| compound | symmetry | system | theory | remark | result |
|---|---|---|---|---|---|
| substrate-free 1L 2H-WSe2 with one C adatom | - | - | dielectric-dependent range-separated hybrid r2SCAN | the same atoms are lower as another defect; such values missed their lab check | transition level above valence band (+2/+1) 0.18 eV; transition level below conduction band (+2/+1) 2.40 eV; transition level relative to the vacuum level (+2/+1) -5.59 eV; transition level above valence band (+1/0) 1.05 eV; transition level below conduction band (+1/0) 1.53 eV; transition level relative to the vacuum level (+1/0) -4.72 eV |
| ordered Ga0.125Al0.875N | Cm, monoclinic | Fe_{Al} defect, chemically ordered alloy, 2a site, 4 N neighbors, mean bond length 1.90 Å | DD-RSH-CAM | less sure for a partly filled d or f shell; this method missed its lab check | transition level above valence band (+1/0) 0.48 eV; transition level below conduction band (+1/0) 5.51 eV; transition level above valence band (0/-1) 4.08 eV; transition level below conduction band (0/-1) 1.90 eV |
| hexagonal gallium nitride | - | Ge_{Ga}-Vac_{N}, global-minimum configuration found for each charge state | HSE06 | not checked against measurements | transition level above valence band (+1/0) 2.49 eV; pressure coefficient of the transition level's height above the valence band (+1/0) -2 meV/GPa; pressure coefficient of the transition level's depth below the conduction band (+1/0) 40 meV/GPa |
| hexagonal lanthana | - | W_{i} defect | HSE06 | a lower state may be missing; spin-orbit coupling matters here, and is left out; less sure for a partly filled d or f shell; r2SCAN misplaces the host's 4f levels; the host's gap may be too narrow; this method missed its lab check | transition level above valence band (+4/+2) 3.00 eV; transition level below conduction band (+4/+2) 2.27 eV; transition level above valence band (+2/+1) 3.45 eV; transition level below conduction band (+2/+1) 1.83 eV; transition level above valence band (+1/0) 4.09 eV; transition level below conduction band (+1/0) 1.18 eV |
| Al3YN4 | Cm, monoclinic | W_{Al} defect, chemically ordered alloy, 2a site, 4 N neighbors, mean bond length 1.96 Å | G₀W₀@r2SCAN + r2SCAN relaxation energies | spin-orbit coupling matters here, and is left out; less sure for a partly filled d or f shell; an unsure finite-size correction; the host's gap may be too narrow; not converged with the cell's size; not checked against measurements | transition level above valence band (+3/+2) 1.86 eV |
| vacancy V_W in free-standing ML 2H-WS2 (4% tensile biaxial strain) | - | - | dielectric-dependent range-separated hybrid r2SCAN | such values missed their lab check | transition level above valence band (0/-1) 1.07 eV; transition level below conduction band (0/-1) 0.84 eV; transition level relative to the vacuum level (0/-1) -5.10 eV; transition level above valence band (-1/-2) 1.96 eV; transition level below conduction band (-1/-2) -0.05 eV; transition level relative to the vacuum level (-1/-2) -4.21 eV |
| 1T-hafnium disulfide | P-3m1, trigonal | O_{i} defect | HSE06 | a lower state may be missing; this method missed its lab check | transition level above valence band (0/-2) 1.40 eV; transition level below conduction band (0/-2) 0.43 eV |
| cubic yttria | Ia-3, cubic | Ir_{Y} defect, Wyckoff 8a site, 6-fold coordinated by O, mean neighbour distance 2.28 Å | r2SCAN with HSE06 band edges | spin-orbit coupling matters here, and is left out; less sure for a partly filled d or f shell; a charge may not be stable; the host's gap may be too narrow | transition level above valence band (0/-1) 4.50 eV; transition level below conduction band (0/-1) 1.16 eV; transition level above valence band (-1/-2) 4.58 eV; transition level below conduction band (-1/-2) 1.07 eV |
| bixbyite indium(III) oxide | Ia-3, cubic | F_{i} defect, global-minimum configuration found for each charge state | r2SCAN | not checked against measurements | transition level above valence band (0/-1) 0.30 eV; pressure coefficient of the transition level's height above the valence band (0/-1) -8 meV/GPa; pressure coefficient of the transition level's depth below the conduction band (0/-1) 42 meV/GPa |
| interstitial Al in amorphous Si4O5N2 | - | averaged over cells with only the lowest-energy site of each counted | r2SCAN+rVV10 on r2SCAN geometries | not checked against measurements; a learned potential made the glass; charge or spin leaves the guest in some cells | transition level above valence band (+3/+2) 0.06 eV; transition level above valence band (+2/+1) 0.14 eV; transition level above valence band (+1/0) 2.39 eV |
| zinc-blende AlP | F-43m | interstitial Co | HSE06 | a lower state may be missing; less sure for a partly filled d or f shell; this method missed its lab check | transition level above valence band (+1/0) 2.14 eV; transition level below conduction band (+1/0) 0.14 eV |
| Si2ON2 | Cmc21 | La on Si's site | DD-RSH-CAM | the carriers may be the host's own; less sure for a partly filled d or f shell; a charge may not be stable; the host's gap may be too wide; this method missed its lab check | transition level above valence band (-1/-2) 7.22 eV; transition level below conduction band (-1/-2) 0.89 eV |
| quartz (silica) | P3221, trigonal | Cr_{Si} defect | DD-RSH-CAM | less sure for a partly filled d or f shell; the host's gap may be too wide; this method missed its lab check | transition level above valence band (+1/0) 2.03 eV; transition level below conduction band (+1/0) 8.89 eV; transition level above valence band (0/-1) 5.67 eV; transition level below conduction band (0/-1) 5.25 eV; transition level above valence band (-1/-2) 9.29 eV; transition level below conduction band (-1/-2) 1.63 eV |
| monoclinic hafnia | P21/c, monoclinic | In_{Hf}-Vac_{O}, at the O site with 3 Hf neighbors (average distance 2.08 Å), spin moment 1 μB in the +2 charge state and 0 μB in the +1 charge state | HISS | the host itself traps this carrier about as well; this method missed its lab check | transition level above valence band (+2/+1) 0.73 eV; transition level below conduction band (+2/+1) 5.85 eV |
| cristobalite-like germanium diselenide | I-42d, tetragonal | Br_{Se} defect | r2SCAN+rVV10 with HSE06 band edges | this method missed its lab check | transition level above valence band (+1/-1) 1.35 eV; transition level below conduction band (+1/-1) 1.02 eV |
| Bi-site O in free-standing BiOCl single layer | - | - | dielectric-dependent range-separated hybrid r2SCAN | the same atoms are lower as another defect; such values missed their lab check | transition level above valence band (+2/0) 0.80 eV; transition level below conduction band (+2/0) 4.13 eV; transition level relative to the vacuum level (+2/0) -8.01 eV |
| N on an outer site of S in free-standing monolayer TiS3 | - | - | dielectric-dependent range-separated hybrid r2SCAN | such values missed their lab check | transition level above valence band (+1/0) -0.14 eV; transition level below conduction band (+1/0) 1.65 eV; transition level relative to the vacuum level (+1/0) -6.17 eV; transition level above valence band (0/-1) 0.77 eV; transition level below conduction band (0/-1) 0.74 eV; transition level relative to the vacuum level (0/-1) -5.26 eV |
| m-zirconium dioxide | - | F_{i} defect, overall spin moment 2 μB when the defect charge is +1, 1 μB when it is 0, metastable arrangement when it is 0 | HSE06 | the same atoms are lower as another defect; the host itself traps this carrier about as well | transition level above valence band (+1/0) 0.68 eV; transition level below conduction band (+1/0) 4.61 eV |
| zinc blende Ge0.5Si0.5 | F-43m, cubic | Cu_{Si} defect | r2SCAN with HSE06 band edges | may be too deep; less sure for a partly filled d or f shell; a charge may not be stable; this method missed its lab check | transition level above valence band (-1/-2) 1.02 eV; transition level below conduction band (-1/-2) 0.07 eV |
| wurtzite aluminum nitride | - | Zr_{Al}-H_{i}, global-minimum configuration found for each charge state | HSE06 | the pair may not be bound; not checked against measurements | transition level above valence band (+2/0) 2.41 eV; pressure coefficient of the transition level's height above the valence band (+2/0) 2 meV/GPa; pressure coefficient of the transition level's depth below the conduction band (+2/0) 41 meV/GPa |
| α-Ga2O3 | R-3c | interstitial Cr | DD-RSH-CAM | a lower state may be missing; less sure for a partly filled d or f shell; the host's gap may be too wide; this method missed its lab check | transition level above valence band (+4/+3) 0.69 eV; transition level below conduction band (+4/+3) 5.21 eV; transition level above valence band (+3/+2) 5.02 eV; transition level below conduction band (+3/+2) 0.89 eV |
| Ga-site Se in free-standing GaSe single layer | - | - | r2SCAN+rVV10 | such values missed their lab check | transition level above valence band (+1/0) 0.15 eV; transition level below conduction band (+1/0) 2.44 eV; transition level relative to the vacuum level (+1/0) -5.93 eV; transition level above valence band (0/-1) 0.98 eV; transition level below conduction band (0/-1) 1.61 eV; transition level relative to the vacuum level (0/-1) -5.10 eV |
| Se-site Ge in free-standing 1T-PtSe2 single layer | - | - | HSE06 | a charge is only barely stable; such values missed their lab check | transition level above valence band (+1/0) 0.02 eV; transition level below conduction band (+1/0) 1.96 eV; transition level relative to the vacuum level (+1/0) -6.11 eV |
| HfSiO4 | I41/amd | In on Si's site | DD-RSH-CAM | the carriers may be the host's own; a charge may not be stable; this method missed its lab check | transition level above valence band (+3/+2) 0.99 eV; transition level below conduction band (+3/+2) 7.87 eV |